Computed values

We ran r2SCAN, from the elastic constants on LiTaTeO6 (space group R3) and found that its v_L (polycrystal) is 6.33 km s⁻¹, its polycrystalline transverse sound velocity is 4.03 km s⁻¹ and its Θ_D (elastic) is 576 K.
We ran r2SCAN, intrinsic part, bands filled at 300 K on Sn3NaTe4 (space group Cmmm, no. 65) and found that its unconventional spin Hall conductivity (r²SCAN, spin polarisation along the spin flow) is 169 ħ/e S/cm and its r2SCAN SHC is 151 ħ/e S/cm.
We ran r2SCAN on AuBe5-type ZrNi5 (space group F-43m) and found that its cell volume per atom is 12.2 Å^3/atom.
When the (101) face of ScAsS (space group P4/nmm, no. 129) is calculated with r2SCAN+rVV10, the surface energy σ is 0.79 J/m^2.